Calculated properties

crystal & symmetry & case & functional & result \\
\hline
TaRhO$_4$ & I4$_1$md & - & HSE06 & computed smallest direct gap 2.75 eV; computed energy gap including spin-orbit interaction 2.72 eV \\
Ag$_3$GeTe$_4$(102) slab & I$\bar{4}$2m & - & r2SCAN+rVV10 & E$_{vac}$ − E$_F$ 5.1 eV \\
Pt$_2$BaSb$_2$ & C2/m & - & r2SCAN & magnetization M 0.0 Bohr magnetons per atom \\
PbCaSe$_2$ & P4/mmm & - & r2SCAN+rVV10 & incompressibility 54 GPa \\
Tb-Ni-Bi compound Tb2NiBi4 & No. 115 & - & r2SCAN+rVV10 & ρ$_{calc}$ 10.82 g cm⁻³; formation energy ΔE$_{cp}$ relative to the most competing phases 24 meV/atom; DOS at E$_F$ 0.42 per eV per atom \\
CeTe2I2 & C2/m & - & r2SCAN+rVV10 & computed bandgap 0.4 eV \\
Ni$_{13}$Mg$_2$Ca$_3$ & R$\bar{3}$m & - & r2SCAN & surface energy for the energetically favored orientation and termination 0.80 J/m²; work function of the most stable termination of the lowest-energy surface 2.76 eV \\
tin ditelluride (SnTe$_2$) & P$\bar{3}$m1 & - & r2SCAN+rVV10 & layer exfoliation energy 18.9 meV/Å^2; exfoliation energy without dispersion correction 4.64 meV/Å^2 \\
In$_2$Pt$_2$Sc & P$\bar{3}$m1 & - & r2SCAN+rVV10 & magnetization M 0.0 Bohr magnetons per atom \\
Ti3NbPb2C2 & P3m1 & - & r2SCAN & ρ$_{calc}$ 8.88 g cm⁻³; formation energy ΔE$_{cp}$ relative to the most competing phases 23 meV/atom; cohesive energy E$_c$ 5.77 eV per atom; DOS at E$_F$ 0.61 per eV per atom \\
HfMgN$_2$ & R$\bar{3}$m & no spin & r2SCAN & ρ$_{calc}$ 8.54 g cm⁻³; cohesive energy E$_c$ 6.08 eV per atom \\
SnTl$_2$Sb & P4mm & - & r2SCAN & ρ$_{calc}$ 8.85 g cm⁻³; formation energy ΔE$_{cp}$ relative to the most competing phases 64 meV/atom; cohesive energy E$_c$ 2.46 eV per atom; DOS at E$_F$ 0.31 per eV per atom \\